Calculated properties

Cu on Si's site in 3C-SiC (F-43m) (3C polytype, charge -2, spin 1/2, about C1 symmetry, nucleus: C with 3 Si at 1.80 to 1.83 Å and 1 Cu at 2.03 Å, 2.03 Å from the atom with the most spin) was studied in r2SCAN on HSE06 geometries (remark: in a test radical the isotropic part was over 25% off the all-electron value), where its isotropic ¹³C hyperfine coupling a equals 22.0 MHz and its axial ¹³C hyperfine coupling b (A∥ = a + 2b) equals 9.48 MHz. A defect pair of a Be substitutional and a Be substitutional in cubic diamond (C) (charge +1, spin 1/2, about Cs symmetry, nucleus: C with 4 C at 1.54 to 1.56 Å, 2.46 Å from the atom with the most spin) was studied in r2SCAN on HSE06 geometries (remark: in a test radical the isotropic part was over 25% off the all-electron value), where its isotropic ¹³C hyperfine coupling a equals 13.3 MHz and its axial ¹³C hyperfine coupling b (A∥ = a + 2b) equals 3.69 MHz.